Calculated properties

We ran DFT (PBEsol) on Sb replacing In (next to 6 Te) in In₄Te₃ (space group R3̄m, rhombohedral) (1 in 16) and found that its energy of substitution is 0.45 eV.